Relaxed structures from a DFT study of Cu substituting for Ni at the coincidence interface of NiAl(110) with N-terminated wurtzite AlN(000-1)

They can include metastable forms and reference structures, such as a clean host or a free molecule. Learned potentials proposed many of the starting structures, and made any amorphous part.

A slab (Al98CuN44Ni53, net moment 6.8 μB), relaxed in r2SCAN with the first 38 atoms held:
196
Lattice="0 8.0993 0 -11.4542 0 0 0 0 35.66" pbc="T T F"
N -9.78 0.406 13.835
N -4.585 1.871 13.835
N -7.696 2.583 13.781
N -10.831 3.317 13.76
N -2.509 4.079 13.802
N -5.62 4.825 13.829
N -8.712 5.543 13.826
N -0.382 6.274 13.809
N -3.549 7.023 13.772
N -6.683 7.758 13.758
N -1.451 1.138 13.863
Al -2.155 5.847 14.304
Al -3.206 0.655 14.429
Al -6.334 1.389 14.372
Al -9.443 2.183 14.405
Al -10.458 5.036 14.375
Al -5.301 6.611 14.374
Al -1.115 2.923 14.454
Al -4.247 3.633 14.496
Al -7.349 4.309 14.469
Al -8.4 7.311 14.474
Al -0.059 8.02 14.504
Ni -9.267 3.592 16.743
Ni -6.362 7.704 16.664
Ni -3.523 7.71 16.779
Al -7.821 1.606 16.923
Al -4.938 1.633 16.898
Al -2.098 1.623 16.938
Ni -6.432 3.643 16.889
Ni -0.684 3.629 16.87
Ni -3.584 3.658 16.941
Ni -9.199 7.661 16.92
Al -10.706 1.596 16.952
Al -10.674 5.668 17.004
Al -7.819 5.661 16.959
Al -4.978 5.652 16.973
Al -2.094 5.662 17.019
Ni -0.631 7.693 16.954
N -6.326 1.444 6.546
N -4.243 3.665 6.541
N -10.491 5.133 6.516
N -0.078 8.073 6.501
N -3.202 0.723 6.624
N -9.449 2.194 6.629
N -1.124 2.918 6.631
N -7.366 4.394 6.619
N -2.156 5.873 6.639
N -5.283 6.605 6.552
N -8.406 7.347 6.626
Al -9.85 0.407 6.948
Al -1.403 1.105 6.947
Al -4.621 1.936 6.921
Al -5.57 4.859 6.919
Al -0.35 6.331 6.905
Al -6.606 7.796 6.928
Al -7.655 2.588 6.962
Al -10.818 3.434 6.965
Al -2.547 4.087 6.974
Al -8.801 5.559 6.953
Al -3.589 7.039 6.976
N -9.772 0.4 8.892
N -1.465 1.147 8.892
N -4.56 1.859 8.895
N -7.714 2.622 8.901
N -10.828 3.327 8.91
N -2.482 4.087 8.912
N -5.63 4.804 8.892
N -8.729 5.556 8.896
N -0.418 6.29 8.902
N -3.518 7.028 8.92
N -6.675 7.759 8.903
Al -3.197 0.696 9.441
Al -6.317 1.422 9.38
Al -9.447 2.153 9.433
Al -1.121 2.892 9.439
Al -4.247 3.627 9.395
Al -7.361 4.376 9.435
Al -10.489 5.109 9.389
Al -2.142 5.844 9.442
Al -5.292 6.57 9.38
Al -8.406 7.315 9.431
Al -0.08 8.052 9.394
N -6.322 1.446 11.326
N -9.449 2.172 11.346
N -4.25 3.654 11.337
N -10.48 5.123 11.338
N -5.29 6.594 11.326
N -8.425 7.333 11.349
N -0.082 8.081 11.344
N -3.198 0.718 11.366
N -1.13 2.911 11.353
N -7.366 4.388 11.355
N -2.156 5.861 11.37
Al -6.671 7.782 11.837
Al -9.792 0.419 11.903
Al -1.453 1.159 11.92
Al -4.584 1.901 11.886
Al -7.701 2.623 11.862
Al -10.831 3.359 11.855
Al -2.51 4.093 11.883
Al -5.62 4.839 11.889
Al -8.735 5.574 11.894
Al -0.396 6.315 11.871
Al -3.549 7.052 11.851
Ni -9.24 1.586 18.945
Ni -6.389 1.629 18.949
Al -10.67 3.628 18.891
Al -7.84 3.628 18.89
Al -4.981 3.641 18.931
Al -2.098 3.641 18.924
Al -10.67 7.684 18.943
Al -7.79 7.687 18.893
Al -4.976 7.698 18.854
Al -2.12 7.695 18.912
Ni -3.548 1.632 18.977
Ni -0.672 1.609 18.973
Ni -6.404 5.65 19.004
Ni -9.223 5.662 18.996
Ni -3.559 5.671 18.976
Ni -0.651 5.666 18.977
Ni -9.248 3.634 20.926
Ni -0.657 3.638 20.928
Ni -6.389 7.688 20.928
Ni -3.545 7.691 20.933
Al -10.68 1.612 20.96
Al -7.822 1.609 20.961
Al -4.97 1.613 20.965
Al -2.1 1.613 20.971
Ni -6.405 3.638 20.97
Ni -3.535 3.642 20.968
Al -10.681 5.661 20.987
Al -7.827 5.663 21.001
Al -4.965 5.666 20.988
Al -2.096 5.667 20.981
Ni -9.24 7.688 20.979
Ni -0.667 7.69 20.969
Ni -9.256 1.596 22.977
Ni -6.392 1.619 22.971
Ni -3.541 1.615 22.974
Ni -0.655 1.603 22.978
Al -10.677 3.637 22.972
Al -7.841 3.634 22.985
Al -4.971 3.637 22.993
Al -2.079 3.641 22.976
Ni -6.395 5.645 23.004
Ni -9.268 5.672 23.032
Ni -3.53 5.655 22.998
Ni -0.65 5.671 23.018
Al -10.684 7.685 23
Al -7.809 7.686 23
Al -4.973 7.686 22.986
Al -2.105 7.684 22.993
Al -10.68 1.645 25.014
Al -7.813 1.608 24.987
Al -4.982 1.624 25.012
Al -2.111 1.608 24.953
Ni -9.237 3.632 25.01
Ni -6.436 3.648 25.03
Ni -3.524 3.648 24.987
Ni -0.646 3.632 24.992
Al -7.82 5.672 25.015
Al -4.975 5.672 25.018
Al -2.089 5.681 25.009
Ni -9.259 7.685 25.034
Ni -3.573 7.694 25.022
Ni -0.622 7.687 25.04
Al -10.682 5.621 25.09
Ni -6.394 7.696 25.059
Ni -9.262 1.582 26.933
Ni -0.711 1.636 26.926
Ni -3.506 1.613 26.975
Ni -6.427 1.671 27.026
Al -4.938 3.663 26.965
Al -2.086 3.673 26.959
Ni -9.174 5.727 27.02
Ni -6.439 5.674 27.037
Ni -3.541 5.719 27.013
Al -2.097 7.711 26.976
Al -7.949 3.571 27.147
Ni -10.63 3.673 27.055
Ni -0.674 5.715 27.071
Al -10.627 7.701 27.13
Al -7.822 7.746 27.114
Al -5.031 7.72 27.131
Al -10.727 1.928 28.806
Ni -6.197 3.725 28.879
Ni -3.516 3.679 28.907
Ni -0.849 3.692 28.897
Ni -3.449 7.732 28.919
Al -4.927 1.651 29.025
Al -10.596 5.375 28.962
Cu -0.753 7.729 29.022
Al -7.874 5.433 29.065
Al -4.927 5.725 29.102
Al -2.141 1.683 29.154
Al -2.146 5.68 29.175

A slab (Al98CuN44Ni53, net moment 6.8 μB), relaxed in r2SCAN with the first 38 atoms held:
196
Lattice="0 8.0993 0 -11.4542 0 0 0 0 35.66" pbc="T T F"
N -9.78 0.406 13.835
N -4.585 1.871 13.835
N -7.696 2.583 13.781
N -10.831 3.317 13.76
N -2.509 4.079 13.802
N -5.62 4.825 13.829
N -8.712 5.543 13.826
N -0.382 6.274 13.809
N -3.549 7.023 13.772
N -6.683 7.758 13.758
N -1.451 1.138 13.863
Al -2.155 5.847 14.304
Al -3.206 0.655 14.429
Al -6.334 1.389 14.372
Al -9.443 2.183 14.405
Al -10.458 5.036 14.375
Al -5.301 6.611 14.374
Al -1.115 2.923 14.454
Al -4.247 3.633 14.496
Al -7.349 4.309 14.469
Al -8.4 7.311 14.474
Al -0.059 8.02 14.504
Ni -9.267 3.592 16.743
Ni -6.362 7.704 16.664
Ni -3.523 7.71 16.779
Al -7.821 1.606 16.923
Al -4.938 1.633 16.898
Al -2.098 1.623 16.938
Ni -6.432 3.643 16.889
Ni -0.684 3.629 16.87
Ni -3.584 3.658 16.941
Ni -9.199 7.661 16.92
Al -10.706 1.596 16.952
Al -10.674 5.668 17.004
Al -7.819 5.661 16.959
Al -4.978 5.652 16.973
Al -2.094 5.662 17.019
Ni -0.631 7.693 16.954
N -6.326 1.444 6.546
N -4.242 3.665 6.541
N -10.492 5.133 6.516
N -0.078 8.073 6.5
N -3.202 0.723 6.625
N -9.449 2.193 6.63
N -1.124 2.918 6.631
N -7.367 4.394 6.619
N -2.156 5.873 6.64
N -5.283 6.605 6.553
N -8.406 7.347 6.626
Al -9.85 0.406 6.948
Al -1.402 1.105 6.947
Al -4.622 1.936 6.921
Al -5.57 4.859 6.919
Al -0.351 6.332 6.904
Al -6.606 7.796 6.928
Al -7.655 2.588 6.962
Al -10.819 3.434 6.965
Al -2.546 4.087 6.974
Al -8.801 5.559 6.952
Al -3.589 7.039 6.977
N -9.772 0.4 8.892
N -1.465 1.147 8.892
N -4.56 1.859 8.894
N -7.714 2.622 8.901
N -10.828 3.327 8.91
N -2.482 4.087 8.912
N -5.63 4.804 8.892
N -8.729 5.556 8.896
N -0.418 6.29 8.902
N -3.518 7.028 8.92
N -6.675 7.759 8.903
Al -3.197 0.696 9.441
Al -6.317 1.422 9.38
Al -9.447 2.153 9.433
Al -1.122 2.893 9.439
Al -4.247 3.627 9.395
Al -7.362 4.376 9.434
Al -10.489 5.109 9.389
Al -2.142 5.844 9.442
Al -5.292 6.57 9.381
Al -8.406 7.314 9.431
Al -0.08 8.052 9.394
N -6.322 1.446 11.326
N -9.449 2.172 11.346
N -4.25 3.654 11.337
N -10.48 5.123 11.338
N -5.29 6.594 11.326
N -8.425 7.333 11.349
N -0.082 8.081 11.344
N -3.198 0.718 11.366
N -1.13 2.911 11.353
N -7.366 4.388 11.355
N -2.156 5.861 11.37
Al -6.671 7.783 11.837
Al -9.792 0.419 11.903
Al -1.453 1.159 11.92
Al -4.584 1.901 11.886
Al -7.701 2.623 11.862
Al -10.831 3.36 11.855
Al -2.51 4.093 11.882
Al -5.62 4.839 11.889
Al -8.735 5.574 11.894
Al -0.396 6.315 11.871
Al -3.549 7.051 11.851
Ni -9.239 1.587 18.945
Ni -6.388 1.629 18.948
Al -10.669 3.628 18.893
Al -7.84 3.628 18.892
Al -4.981 3.641 18.933
Al -2.098 3.642 18.926
Al -10.669 7.685 18.94
Al -7.79 7.687 18.892
Al -4.976 7.698 18.852
Al -2.121 7.695 18.91
Ni -3.55 1.633 18.977
Ni -0.672 1.609 18.973
Ni -6.403 5.65 19.003
Ni -9.222 5.662 18.996
Ni -3.561 5.671 18.975
Ni -0.651 5.666 18.977
Ni -9.247 3.634 20.929
Ni -0.657 3.637 20.933
Ni -6.387 7.689 20.923
Ni -3.546 7.691 20.929
Al -10.68 1.613 20.96
Al -7.821 1.61 20.962
Al -4.97 1.614 20.966
Al -2.101 1.614 20.97
Ni -6.405 3.639 20.977
Ni -3.536 3.643 20.972
Al -10.681 5.661 20.985
Al -7.826 5.663 21
Al -4.965 5.666 20.988
Al -2.097 5.666 20.98
Ni -9.239 7.688 20.975
Ni -0.668 7.69 20.96
Ni -9.254 1.597 22.977
Ni -6.392 1.616 22.976
Ni -3.54 1.62 22.973
Ni -0.656 1.601 22.974
Al -10.682 3.636 22.977
Al -7.84 3.633 22.992
Al -4.974 3.636 23
Al -2.073 3.641 22.985
Ni -6.396 5.645 23.008
Ni -9.265 5.671 23.029
Ni -3.53 5.65 22.998
Ni -0.651 5.672 23.013
Al -10.682 7.684 22.992
Al -7.811 7.685 22.994
Al -4.969 7.685 22.982
Al -2.11 7.684 22.985
Al -2.11 1.61 24.949
Al -10.681 1.638 25.005
Al -7.814 1.608 24.993
Al -4.985 1.624 25.015
Ni -9.248 3.631 25.009
Ni -3.524 3.646 24.985
Ni -0.627 3.636 25.034
Al -7.82 5.672 25.02
Al -4.977 5.67 25.02
Al -2.095 5.677 25.004
Ni -9.256 7.685 25.035
Ni -6.394 7.695 25.035
Ni -3.573 7.692 25.026
Ni -0.631 7.686 25.014
Ni -6.441 3.647 25.054
Al -10.676 5.628 25.077
Ni -9.271 1.591 26.927
Ni -0.709 1.638 26.916
Ni -3.506 1.619 26.966
Ni -6.429 1.688 27.045
Al -4.932 3.658 26.974
Al -2.096 3.67 26.971
Ni -9.182 5.725 27.02
Ni -6.432 5.666 27.05
Ni -3.552 5.71 27.017
Ni -0.677 5.695 27.031
Al -2.088 7.706 26.973
Al -7.961 3.586 27.136
Ni -10.605 3.669 27.114
Al -10.637 7.701 27.11
Al -7.82 7.75 27.107
Al -5.033 7.723 27.117
Al -10.776 1.828 28.823
Ni -3.513 3.695 28.921
Ni -0.828 3.702 28.887
Ni -3.444 7.738 28.91
Ni -0.739 7.747 28.89
Al -4.877 1.614 29.021
Cu -6.196 3.709 29.005
Al -10.66 5.531 28.97
Al -7.908 5.514 29.064
Al -4.9 5.778 29.11
Al -2.105 1.662 29.155
Al -2.095 5.725 29.173

A slab (Al98CuN44Ni53, net moment 6.8 μB), relaxed in r2SCAN with the first 38 atoms held:
196
Lattice="0 8.0993 0 -11.4542 0 0 0 0 35.66" pbc="T T F"
N -9.78 0.406 13.835
N -4.585 1.871 13.835
N -7.696 2.583 13.781
N -10.831 3.317 13.76
N -2.509 4.079 13.802
N -5.62 4.825 13.829
N -8.712 5.543 13.826
N -0.382 6.274 13.809
N -3.549 7.023 13.772
N -6.683 7.758 13.758
N -1.451 1.138 13.863
Al -2.155 5.847 14.304
Al -3.206 0.655 14.429
Al -6.334 1.389 14.372
Al -9.443 2.183 14.405
Al -10.458 5.036 14.375
Al -5.301 6.611 14.374
Al -1.115 2.923 14.454
Al -4.247 3.633 14.496
Al -7.349 4.309 14.469
Al -8.4 7.311 14.474
Al -0.059 8.02 14.504
Ni -9.267 3.592 16.743
Ni -6.362 7.704 16.664
Ni -3.523 7.71 16.779
Al -7.821 1.606 16.923
Al -4.938 1.633 16.898
Al -2.098 1.623 16.938
Ni -6.432 3.643 16.889
Ni -0.684 3.629 16.87
Ni -3.584 3.658 16.941
Ni -9.199 7.661 16.92
Al -10.706 1.596 16.952
Al -10.674 5.668 17.004
Al -7.819 5.661 16.959
Al -4.978 5.652 16.973
Al -2.094 5.662 17.019
Ni -0.631 7.693 16.954
N -6.326 1.444 6.546
N -4.243 3.665 6.54
N -10.492 5.133 6.516
N -0.078 8.073 6.501
N -3.202 0.723 6.625
N -9.449 2.193 6.63
N -1.124 2.918 6.631
N -7.367 4.394 6.619
N -2.157 5.873 6.639
N -5.283 6.605 6.552
N -8.406 7.347 6.626
Al -9.85 0.406 6.949
Al -1.403 1.105 6.947
Al -4.621 1.937 6.921
Al -5.57 4.859 6.918
Al -0.351 6.331 6.905
Al -6.606 7.796 6.928
Al -7.655 2.588 6.962
Al -10.818 3.434 6.965
Al -2.547 4.087 6.974
Al -8.801 5.559 6.953
Al -3.589 7.039 6.976
N -9.772 0.4 8.893
N -1.465 1.147 8.892
N -4.561 1.859 8.894
N -7.714 2.622 8.902
N -10.829 3.327 8.909
N -2.482 4.088 8.911
N -5.63 4.804 8.892
N -8.729 5.556 8.896
N -0.418 6.29 8.902
N -3.518 7.028 8.921
N -6.676 7.758 8.903
Al -3.198 0.696 9.441
Al -6.317 1.422 9.381
Al -9.448 2.153 9.433
Al -1.122 2.892 9.439
Al -4.247 3.627 9.395
Al -7.361 4.376 9.434
Al -10.489 5.109 9.389
Al -2.142 5.844 9.442
Al -5.292 6.57 9.381
Al -8.406 7.315 9.431
Al -0.08 8.052 9.394
N -6.322 1.447 11.326
N -9.449 2.172 11.346
N -4.251 3.654 11.337
N -10.48 5.123 11.338
N -5.29 6.594 11.326
N -8.425 7.333 11.349
N -0.082 8.081 11.344
N -3.198 0.718 11.366
N -1.13 2.912 11.353
N -7.366 4.388 11.355
N -2.156 5.861 11.37
Al -6.671 7.783 11.837
Al -9.792 0.42 11.903
Al -1.453 1.159 11.92
Al -4.584 1.901 11.886
Al -7.701 2.623 11.862
Al -10.832 3.36 11.855
Al -2.511 4.093 11.883
Al -5.62 4.839 11.889
Al -8.735 5.574 11.894
Al -0.396 6.315 11.871
Al -3.549 7.051 11.851
Ni -9.239 1.586 18.945
Ni -6.388 1.629 18.948
Al -10.67 3.628 18.895
Al -7.841 3.628 18.893
Al -4.98 3.64 18.933
Al -2.097 3.641 18.927
Al -10.669 7.684 18.939
Al -7.788 7.686 18.891
Al -4.977 7.698 18.852
Al -2.122 7.695 18.909
Ni -3.549 1.633 18.977
Ni -0.672 1.608 18.972
Ni -6.403 5.648 19.005
Ni -9.222 5.661 18.997
Ni -3.561 5.67 18.975
Ni -0.652 5.666 18.976
Ni -9.247 3.633 20.935
Ni -0.658 3.637 20.94
Ni -6.387 7.687 20.924
Ni -3.548 7.69 20.927
Al -10.68 1.613 20.958
Al -7.82 1.609 20.961
Al -4.97 1.613 20.966
Al -2.103 1.614 20.969
Ni -6.404 3.638 20.975
Ni -3.536 3.641 20.974
Al -10.681 5.658 20.985
Al -7.825 5.661 21.002
Al -4.965 5.665 20.989
Al -2.098 5.664 20.98
Ni -9.237 7.686 20.97
Ni -0.67 7.689 20.954
Ni -9.253 1.596 22.973
Ni -6.392 1.621 22.973
Ni -3.542 1.62 22.974
Ni -0.657 1.6 22.971
Al -10.68 3.636 22.985
Al -7.845 3.634 22.998
Al -4.972 3.637 23.001
Al -2.072 3.64 22.992
Ni -6.394 5.642 23.009
Ni -3.531 5.648 23
Ni -9.265 5.671 23.029
Ni -0.653 5.672 23.012
Al -10.681 7.684 22.98
Al -7.805 7.685 22.994
Al -4.971 7.685 22.986
Al -2.114 7.683 22.978
Al -2.111 1.611 24.948
Al -10.679 1.636 24.995
Al -7.814 1.608 24.986
Al -4.982 1.624 25.015
Ni -9.252 3.635 25.045
Ni -6.439 3.648 25.044
Ni -3.523 3.646 24.998
Ni -0.62 3.632 25.046
Al -7.821 5.672 25.016
Al -4.974 5.669 25.023
Al -2.089 5.672 25.005
Ni -9.258 7.685 25.017
Ni -3.567 7.691 25.026
Ni -0.638 7.687 24.987
Al -10.682 5.628 25.073
Ni -6.393 7.695 25.054
Ni -9.271 1.586 26.916
Ni -0.703 1.614 26.896
Ni -3.498 1.624 26.97
Ni -6.429 1.671 27.027
Al -4.93 3.662 26.982
Al -2.061 3.662 26.989
Ni -9.187 5.708 27.01
Ni -6.444 5.667 27.04
Ni -3.53 5.704 27.01
Ni -0.67 5.699 27.037
Al -2.087 7.704 26.972
Al -10.642 7.695 27.072
Al -7.835 7.741 27.103
Al -5.037 7.718 27.121
Al -7.949 3.562 27.165
Ni -10.629 3.658 27.175
Al -10.757 1.738 28.814
Ni -6.203 3.739 28.892
Ni -3.46 3.689 28.917
Ni -3.485 7.741 28.897
Ni -0.721 7.742 28.89
Al -4.916 1.674 29.021
Cu -0.798 3.718 29.043
Al -10.633 5.666 28.99
Al -2.125 1.615 29.136
Al -7.9 5.442 29.063
Al -4.913 5.717 29.097
Al -2.127 5.777 29.165

A slab (Al98CuN44Ni53, net moment 6.8 μB), relaxed in r2SCAN with the first 38 atoms held:
196
Lattice="0 8.0993 0 -11.4542 0 0 0 0 35.66" pbc="T T F"
N -9.78 0.406 13.835
N -4.585 1.871 13.835
N -7.696 2.583 13.781
N -10.831 3.317 13.76
N -2.509 4.079 13.802
N -5.62 4.825 13.829
N -8.712 5.543 13.826
N -0.382 6.274 13.809
N -3.549 7.023 13.772
N -6.683 7.758 13.758
N -1.451 1.138 13.863
Al -2.155 5.847 14.304
Al -3.206 0.655 14.429
Al -6.334 1.389 14.372
Al -9.443 2.183 14.405
Al -10.458 5.036 14.375
Al -5.301 6.611 14.374
Al -1.115 2.923 14.454
Al -4.247 3.633 14.496
Al -7.349 4.309 14.469
Al -8.4 7.311 14.474
Al -0.059 8.02 14.504
Ni -9.267 3.592 16.743
Ni -6.362 7.704 16.664
Ni -3.523 7.71 16.779
Al -7.821 1.606 16.923
Al -4.938 1.633 16.898
Al -2.098 1.623 16.938
Ni -6.432 3.643 16.889
Ni -0.684 3.629 16.87
Ni -3.584 3.658 16.941
Ni -9.199 7.661 16.92
Al -10.706 1.596 16.952
Al -10.674 5.668 17.004
Al -7.819 5.661 16.959
Al -4.978 5.652 16.973
Al -2.094 5.662 17.019
Ni -0.631 7.693 16.954
N -6.326 1.444 6.546
N -4.243 3.665 6.54
N -10.492 5.133 6.516
N -0.078 8.073 6.501
N -3.202 0.723 6.625
N -9.449 2.194 6.63
N -1.124 2.918 6.631
N -7.367 4.394 6.619
N -2.156 5.873 6.64
N -5.283 6.605 6.553
N -8.406 7.347 6.627
Al -9.85 0.406 6.949
Al -1.402 1.105 6.947
Al -4.622 1.937 6.921
Al -5.57 4.859 6.919
Al -0.351 6.331 6.905
Al -6.605 7.797 6.928
Al -7.655 2.588 6.962
Al -10.818 3.434 6.965
Al -2.547 4.087 6.973
Al -8.801 5.558 6.953
Al -3.589 7.039 6.977
N -9.772 0.4 8.893
N -1.465 1.147 8.892
N -4.56 1.859 8.895
N -7.714 2.622 8.901
N -10.828 3.327 8.91
N -2.482 4.088 8.911
N -5.63 4.804 8.892
N -8.729 5.556 8.896
N -0.418 6.29 8.902
N -3.518 7.028 8.921
N -6.676 7.759 8.904
Al -3.197 0.696 9.441
Al -6.317 1.422 9.38
Al -9.447 2.153 9.433
Al -1.122 2.893 9.439
Al -4.247 3.627 9.395
Al -7.361 4.376 9.434
Al -10.489 5.109 9.389
Al -2.142 5.844 9.442
Al -5.292 6.57 9.38
Al -8.406 7.315 9.431
Al -0.08 8.052 9.394
N -6.322 1.446 11.326
N -9.449 2.172 11.346
N -4.25 3.654 11.337
N -10.48 5.123 11.338
N -5.29 6.594 11.326
N -8.425 7.333 11.349
N -0.082 8.081 11.344
N -3.198 0.718 11.366
N -1.13 2.911 11.353
N -7.366 4.388 11.355
N -2.156 5.861 11.37
Al -6.671 7.783 11.837
Al -9.792 0.419 11.903
Al -1.453 1.159 11.92
Al -4.584 1.901 11.886
Al -7.701 2.623 11.862
Al -10.831 3.36 11.855
Al -2.51 4.093 11.883
Al -5.62 4.839 11.889
Al -8.735 5.574 11.894
Al -0.396 6.315 11.871
Al -3.549 7.052 11.851
Ni -9.24 1.587 18.945
Ni -6.388 1.631 18.948
Al -10.67 3.629 18.894
Al -7.84 3.629 18.891
Al -4.98 3.641 18.934
Al -2.098 3.642 18.927
Al -10.669 7.685 18.94
Al -7.79 7.687 18.892
Al -4.976 7.699 18.852
Al -2.121 7.695 18.91
Ni -3.549 1.633 18.977
Ni -0.672 1.61 18.972
Ni -6.403 5.65 19.004
Ni -9.223 5.662 18.997
Ni -3.56 5.672 18.975
Ni -0.652 5.667 18.977
Ni -9.248 3.634 20.932
Ni -0.658 3.638 20.937
Ni -6.388 7.689 20.924
Ni -3.546 7.691 20.927
Al -10.68 1.613 20.959
Al -7.822 1.61 20.96
Al -4.969 1.615 20.965
Al -2.101 1.615 20.97
Ni -6.405 3.639 20.974
Ni -3.534 3.642 20.977
Al -10.681 5.661 20.986
Al -7.827 5.663 21.001
Al -4.964 5.666 20.988
Al -2.097 5.666 20.982
Ni -9.24 7.688 20.974
Ni -0.667 7.69 20.958
Ni -9.255 1.596 22.975
Ni -6.394 1.621 22.969
Ni -3.54 1.617 22.974
Ni -0.654 1.603 22.975
Al -10.678 3.637 22.982
Al -7.846 3.634 22.991
Al -4.97 3.638 22.999
Al -2.076 3.641 22.992
Ni -6.396 5.644 23.005
Ni -9.267 5.672 23.032
Ni -3.53 5.653 23.002
Ni -0.649 5.669 23.014
Al -10.683 7.685 22.992
Al -7.81 7.686 22.996
Al -4.973 7.686 22.98
Al -2.105 7.684 22.98
Al -10.68 1.64 25.008
Al -7.815 1.607 24.987
Al -4.984 1.623 25.008
Al -2.11 1.611 24.952
Ni -9.242 3.635 25.033
Ni -6.442 3.648 25.03
Ni -3.531 3.647 25.006
Ni -0.624 3.636 25.028
Al -7.821 5.673 25.018
Al -4.974 5.671 25.02
Al -2.096 5.676 25.006
Ni -9.26 7.686 25.031
Ni -6.393 7.694 25.047
Ni -3.562 7.693 25.006
Ni -0.634 7.686 25.016
Al -10.676 5.628 25.083
Ni -9.266 1.591 26.928
Ni -0.713 1.638 26.918
Ni -3.513 1.613 26.967
Ni -6.426 1.671 27.025
Al -4.949 3.658 26.974
Al -2.088 3.665 26.967
Ni -9.171 5.714 27.029
Ni -6.432 5.668 27.036
Ni -3.547 5.709 27.026
Ni -0.687 5.692 27.032
Al -2.091 7.707 26.98
Ni -10.617 3.668 27.122
Al -10.632 7.697 27.104
Al -7.82 7.744 27.107
Al -5.025 7.72 27.099
Al -7.932 3.568 27.16
Al -10.774 1.839 28.822
Ni -6.165 3.743 28.914
Ni -0.861 3.703 28.905
Ni -3.476 7.742 28.912
Ni -0.711 7.751 28.89
Al -4.961 1.611 29.025
Al -10.66 5.521 28.964
Al -2.093 1.617 29.143
Cu -3.505 3.703 29.066
Al -7.882 5.443 29.065
Al -4.966 5.799 29.112
Al -2.071 5.779 29.175
